ωB97M-V//ωB97X-D3(BJ) predicts that gaseous SnMe(OH)2 (name: dihydroxo(methyl)tin) (remark: not checked against measurements) has a vertical IP of 8.21 eV, an adiabatic ionization potential of 7.21 eV, a vertical EA of 1.65 eV, an EA_ad of 2.28 eV and a VDE of the anion of 2.76 eV.
B2GP-PLYP-D3(BJ)//ωB97X-D3(BJ) predicts that gaseous ZrCl(NH2)2 (name: diamidochlorozirconium) (remark: not checked against measurements) has a vertical IP of 6.49 eV, an adiabatic ionization potential of 6.41 eV, a vertical EA of 0.40 eV, an EA_ad of 0.53 eV and a VDE of the anion of 0.63 eV.